TaNbCo4 in F-43m (-2.4% uniaxial strain along [001]) was studied in PBE, where its V/N equals 12.5 Å3/atom.
Within r2SCANh, CrVO4-type TiSiO₄ is found to have a calculated minimum direct band gap of 3.041 eV.
Within PBEsol, CsCl-type HgLa in Pm3̄m ((001) biaxial strain, ε = +1.5%) is found to have a calculated Eg of 0.00 eV.
orthorhombic HfTiSi₂ (hafnium titanium silicide) in Pmc2₁ ((001) biaxial strain, ε = +1.5%) was studied in PBE, where its distance from titanium to the furthest atom in its first coordination sphere equals 2.804 Å and its ε⊥ (normal to the (001) plane) equals -1.259 %.
monoclinic Cs₂V₆O₁₃ (cesium vanadium oxide) in C2/m was studied in PBE+U, where its enthalpy of formation equals -2.42 eV per atom.
Within PBEsol, monoclinic Ti₂Ta₂CN in Pm is found to have a calculated Eg of 0.00 eV.
Within r²SCAN, hexagonal Zn₂InAlO₅ (zinc indium aluminum oxide) in P6₃/mmc ((0001) biaxial strain, ε = +2%) is found to have a static relative permittivity of 9.9.
Within PBE, monoclinic Cd₃STe₂ in Cm ((001) biaxial strain, ε = -1.2%) is found to have a V/N of 31.9 Å3/atom.